1. bare Ru(0001) slab, reaction Hf(OiPr)4 → C12H27HfO4* + H* (by C-H scission; Hf(OiPr)4 = tetraisopropoxohafnium), cell footprint 1.57 nm²: r2SCAN+rVV10 transition-state Bader charge of the reacting Ru atom 0.03 e, transition-state Bader charge of the reacting C atom 0.40 e, transition-state Bader charge of the reacting H atom -0.03 e